DFT results

When the (110) face of tetragonal TiW4 [No. 87] (19.9 Å thick film) is calculated with HSE, the work function is 4.07 eV. We ran PET-OMat-S (machine-learned potential) on triclinic CrAu8Ag2 [No. 2] (remark: not the ground state) and found that its shear modulus (Hill average) is 24.41 GPa, its Young's modulus (Hill average) is 68.08 GPa, its Poisson's ratio (Hill average) is 0.395, its longitudinal speed of sound in a polycrystal is 2.984 km/s, its transverse speed of sound in a polycrystal is 1.244 km/s and its elastic Debye temperature is 160.9 K. When a neutral missing aluminum atom (v(Al)) (next to 1 As and 3 Sb) in rhombohedral In4Al3As4Sb3 [No. 160] (supercell of 42 atoms) is calculated with r²SCAN, the calculated gap between filled and empty levels is 0.000 eV. We ran r²SCAN on a (100) thin film of CoAu2Zn5 (approximately 8 Å thick, indexed in the ordered unit cell, with Pt on the outermost Au sites) and found that its work function is 4.52 eV. We ran r²SCAN on a neutral Pd-on-Cd antisite in CaPdCd [Pnma] (24-atom cell) and found that its mean outward shift of the defect site's first shell of neighbours is -0.047 Å and its largest shift of a host atom is 0.101 Å. When a neutral oxygen interstitial (O(i)) in monoclinic Sr2ScRuO6 [No. 12] (supercell size: 30 atoms, reference: pure elements) is calculated with r²SCAN (remark: not the ground state), the defect formation energy is 1.53 eV. When lead at the aluminum position (Pb(Al)) (next to 6 Al, 4 Ni and 4 Ru) in tetragonal RuRhNiAl3 [No. 99] (x_Pb = 8.33%) is calculated with N12, the density of states within about 0.4 eV of the Fermi level is 0.343 states/eV per atom. When a neutral Pr vacancy in Ba2PrSbO6 [R-3] (40-atom cell) is calculated with HISS, the calculated gap between filled and empty levels is 3.498 eV, the net spin moment of the cell is 3 μB and the largest spin moment on one atom is 1.025 μB. When the (10-10) face of hexagonal Nb2RuCo3 [No. 194] (12.4 Å thick film) is calculated with HSE12, the density of states within about 0.2 eV of the Fermi level is 0.332 states/eV per atom, the spin polarisation near the Fermi level is 9.90 % and the largest spin moment on one atom is 2.330 μB. When Pb substituting for Ag (10-fold site) in LaAg9Zn3 [P-1] (1 in 18) is calculated with PET-MAD-S 1.6 (machine-learned potential), the substitution energy is 0.44 eV. When tetragonal Y3PSb2 [No. 139] is calculated with GGA-PBEsol, the elastic constant C33 is 177.6 GPa, the elastic constant C44 is 27.41 GPa, the Poisson's ratio (Hill average) is 0.252, the longitudinal speed of sound in a polycrystal is 4.749 km/s, the transverse speed of sound in a polycrystal is 2.737 km/s and the elastic Debye temperature is 303.8 K. When the (11-20) surface of SrNiAl2 [R-3m] (6.3 Å film) is calculated with HSE, the calculated band gap is 0.00 eV. When a neutral Ru-on-Ir antisite (14-fold site) in RuIr2NiAl4 [P4mm] (32-atom cell, from the pure elements) is calculated with DFT-LDA (remark: doubtful: it includes the strain energy of another functional's geometry), the defect formation energy is 0.28 eV. When the (100) surface of Mg2ZnN2 [I4/mmm] (9.4 Å film) is calculated with DFT-LDA, the work function is 3.79 eV. We ran DFT-LDA on L12 TiIr3 (remark: doubtful: it includes the strain energy of another functional's geometry) and found that its energy of formation is -0.71 eV per atom. When fluorine at the oxygen position (F(O)) (1-fold site) in tetragonal VMoO5 [No. 85] (x_F = 10%) is calculated with AK13, the net spin moment of the cell is 3 μB and the largest spin moment on one atom is 1.922 μB.